First-principles data

Ni2Se (space group Cmcm) / r2SCAN+rVV10 / ΔEf: -0.18 eV atom⁻¹